At the MACE-MPA-0+D3(BJ) (machine-learned potential) level, tetragonal Ga5NP4 (space group I-4, no. 82) shows a VRH shear modulus G of 42.51 GPa, a Young's modulus (Voigt–Reuss–Hill average) of 109.6 GPa, an elastic stiffness coefficient c11 of 133.1 GPa, an elastic stiffness coefficient c12 of 57.77 GPa, an elastic stiffness coefficient c13 of 67.90 GPa and an elastic stiffness coefficient c33 of 125.2 GPa.
At the vdW-DF3-opt2 level, a neutral vacant Al site (Va_Al) (site 1 of 2) in triclinic InGa5Al2Sb8 (space group P1, no. 1) (32-atom supercell, referenced to the pure elements) (remark: doubtful: it includes the strain energy of another functional's geometry) shows a formation enthalpy of 1.6 eV.
At the DFT (PBEsol) level, Bi replacing Si (Bi_Si) (site 2 of 5) in orthorhombic Si4C (space group Imm2, no. 44) (substituted fraction x = 1/40) (remark: doubtful: it relaxed to a cell whose proportions differ from the given one's by over 8%) shows a substitutional energy of 3.1 eV.
According to mBEEF, a neutral Mo vacancy in NbMoN (space group P4/nmm) (24-atom cell, from the pure elements) (remark: doubtful: it includes the strain energy of another functional's geometry) has a formation enthalpy of 3.5 eV.
According to HSE06 hybrid DFT, rhombohedral CsAcSSe (space group R3m, no. 160) has a calculated maximum bandgap in the neighbourhood of the Fermi energy of 3.513 eV and a calculated occupied-unoccupied gap of 3.513 eV.
At the rVV10 level, a neutral vacant Se site (Va_Se) (site 5 of 5) in trigonal ZrTa2Pt2Se10 (space group P-3m1, no. 164) (45-atom supercell, referenced to the pure elements) shows a formation enthalpy of 1.7 eV.
According to DFT (PBEsol), a neutral Mo vacancy (site 1 of 4) in WMo7 (space group P4/mmm) (32-atom cell) (remark: doubtful) has an electronic DOS in a window of about ±0.4 eV centered on the Fermi energy of 0.608 states/eV per atom.
According to r2SCAN meta-GGA, tetragonal LiAgAl2Se4 (space group I-4, no. 82) has a VRH shear modulus G of 18.58 GPa, a Young's modulus (Voigt–Reuss–Hill average) of 49.43 GPa, an elastic stiffness coefficient c11 of 66.73 GPa, an elastic stiffness coefficient c12 of 36.69 GPa, an elastic stiffness coefficient c13 of 42.09 GPa and an elastic stiffness coefficient c33 of 61.49 GPa.